Computed values

Q: What does DFT (PBEsol) give for a TaFe$_{2}$Pt(100) slab (I$\bar{4}$m2) (3.7 Å slab)?
A: The total magnetic moment per atom is 0.97 μ_B/atom.

Task: estimate the DFT (r2SCAN) result for a LaNiO$_{3}$(010) slab (C2/c) (5.4 Å slab).
Answer: total magnetic moment per atom 0.20 μ_B/atom

Q: What does DFT (r2SCAN) give for Mn$_{4}$Fe$_{4}$PdPtNi$_{2}$ (Cm)?
A: The total magnetic moment per atom is 2.22 μ_B/atom.

Task: estimate the DFT (PBEsol) result for KAgReBr5Cl (P1).
Answer: total magnetic moment per atom 0.33 μ_B/atom

Q: What does DFT (PBEsol) give for Ni$_{5}$CuAu$_{3}$ (Imm2)?
A: The total magnetic moment per atom is 0.21 μ_B/atom.

Q: What does HSEsol give for an Y$_{2}$NiF$_{8}$(110) slab (C2/m) (11.0 Å slab)?
A: The total magnetic moment per atom is 0.18 μ_B/atom.

Q: What does mTASK give for a (0001)-oriented film of Co$_{3}$Pd (ca. 8 Å thick, outermost palladium exchanged for tungsten)?
A: The total magnetic moment per atom is 1.28 μ_B/atom.

Q: What does HSE03 give for the (100) surface of Cs2RhF4Cl2 (I4/mmm) (3.5 Å film)?
A: The total magnetic moment per atom is 0.11 μ_B/atom.